Calculated properties

crystal, symmetry, system, method, result
Ni2PtFe, C2/m, -, GGA-PBE, volume per atom 13 Å³/atom
ordered W0.5Mo0.5Te2, P-6m2, -1% biaxial strain in the (0001) plane, rev-vdW-DF2, strain energy per atom 2.470 meV per atom; half-trace of the in-plane stress tensor (compression negative) -1.549 GPa
Ta2NbW2C5, C2/m, +0.75% uniaxial strain along [001], PET-OMAD-S (machine-learned potential), volume per atom 11 Å³/atom
CdRh2La2, P4/mbm, -, RPBE, density of electronic states g(E) within roughly 0.2 eV on either side of the Fermi level 0.753 states/eV per atom
TaTiBa2O6, P4/mmm, "-3% biaxial strain in the (110) plane, other dimensions held", GGA-PBE, density of electronic states g(E) within roughly 0.2 eV on either side of the Fermi level 0.223 states/eV per atom; strain energy per atom 33.56 meV per atom; half-trace of the in-plane stress tensor (compression negative) -14.28 GPa
Ru3LaBa2O9, P-3m1, -, DFT-LDA, volume per atom 12 Å³/atom
Zr6FeTe2, P-62m, +3% uniaxial strain along [1-100], PET-OMat-S (machine-learned potential), strain energy per atom 6.504 meV per atom; σ_uniaxial (tensile > 0) 3.253 GPa
SnMgO2, P2_1/m, -, GGA-PBEsol, calculated energy band gap 1.7 eV